{"compound": "gaseous Sc(OAc)3", "system": "name: tris(acetato)scandium", "method": "ωB97X-D3(BJ)", "zero-point energy [eV]": 4.220}
{"compound": "gaseous ScCl2(OSiMe3)⁻", "system": "doublet, anion of: dichloro(trimethylsiloxo)scandium", "method": "ωB97X-D3(BJ)", "zero-point energy [eV]": 3.185}